## NbAs (space group I41md), NbAs-type structure
r2SCAN results
q$_{Bader}$(As), 6-fold Nb-coordinated site: -1.09 e
q$_{Bader}$(Nb), 6-fold As-coordinated site: 1.09 e